First-principles data

Calculations on Zn2Cd2SSeTe2 (space group Pm) with r2SCAN meta-GGA (remark: doubtful: it includes the strain energy of another functional's geometry) yield a mixing enthalpy with respect to R3m Cd<sub>4</sub>SSeTe<sub>2</sub> and R3m Zn<sub>4</sub>SSeTe<sub>2</sub> of 13.93 meV per atom.